Simulation summary

Cs3Pm2TbSe6 [C2/m]; r²SCAN+rVV10 (remark: 4f levels left out); computed lowest direct bandgap 2.45 eV
Sr2CuSbS5 [Cmc21]; DFT (r2SCAN); computed lowest direct bandgap 0.25 eV; computed SOC-corrected band gap 0.12 eV
AgPuSe2 [P-421m]; r²SCAN+rVV10; computed lowest direct bandgap 0.62 eV; computed SOC-corrected band gap 0.27 eV
TlY3O6 [R-3]; hybrid DFT (HSE06); computed lowest direct bandgap 3.77 eV; computed SOC-corrected band gap 3.67 eV; computed direct gap E_g,dir with spin-orbit coupling included 3.76 eV
NaCaHgSb [F-43m]; hybrid DFT (HSE06); computed lowest direct bandgap 0.67 eV; computed SOC-corrected band gap 0.43 eV; computed direct gap E_g,dir with spin-orbit coupling included 0.43 eV
RbKZn2As2 [P-3m1]; hybrid DFT (HSE06); computed lowest direct bandgap 1.16 eV; computed SOC-corrected band gap 1.08 eV
CuScSnSe2S [Cmcm]; hybrid DFT (HSE06); computed lowest direct bandgap 2.10 eV; computed SOC-corrected band gap 1.58 eV; computed direct gap E_g,dir with spin-orbit coupling included 2.08 eV
RbBe2P3O10 [C2/c]; hybrid DFT (HSE06); computed lowest direct bandgap 7.63 eV; computed SOC-corrected band gap 7.60 eV